First-principles data

At the PET-MAD-S 1.6+D3(BJ) (machine-learned potential) level, Fr2Ag2TiTe4 (C222) shows a Debye characteristic temperature from elastic data of 139.7 K.
According to LDA, CsRbGeBr2Cl2 (I4mm) has a Debye characteristic temperature from elastic data of 134.7 K.